GaBeBSe₄ [I-4, no. 82]; r²SCAN+rVV10; net magnetization 0.00 μB/atom
PtW [Pmma, no. 51], (001) slab; DFT (r2SCAN); specific surface energy 2.43 J/m2
PbGe₂O₆ [P321, no. 150], (10-10) slab; DFT (r2SCAN); specific surface energy 1.23 J/m2
TaMo2S6 [Cmcm]; anisotropic Eliashberg theory in r²SCAN; T_c (anisotropic Eliashberg, r2SCAN) 1.1 K
SnHfGeS₄ [Pnma, no. 62]; r²SCAN+rVV10; G-modulus 25 GPa; Young modulus 61 GPa
InScSe₂ [R-3m, no. 166]; DFT (r2SCAN); bulk modulus B 45 GPa
Ti₃Sc₂YB₁₂ [P6/mmm, no. 191]; phonons alone in PBEsol, at 300 K; electron λ_mfp(300 K) 16.6 nm
Ga₁₂PtTb₄ [Im-3m, no. 229]; PBEsol, Reuss's bound at 300 K; B_R (300 K, PBEsol) 85.9 GPa